Calculated properties

We ran DFT (r2SCAN) on orthorhombic La<sub>2</sub>Pt<sub>2</sub>Ga [Cmmm] and found that its Drude plasma energy ħΩ_p is 3.70 eV, its square root of the mean-square Fermi velocity is 4.42 ×10⁵ m/s, its ρ<sub>0λ</sub> product is 18.1 ×10⁻¹⁶ Ω m², its lowest Drude plasma frequency is 3.58 eV, its max. plasma freq. is 3.89 eV and its best-axis ρλ is 17.5 ×10⁻¹⁶ Ω m².
When tetragonal Hf<sub>2</sub>Ni<sub>2</sub>Sn [P4<sub>2</sub>/mnm] is calculated with DFT (r2SCAN), the average QTAIM atomic volume of Hf is 14.0 Å3, the average QTAIM atomic volume of Ni is 16.2 Å3 and the average QTAIM atomic volume of Sn is 22.8 Å3.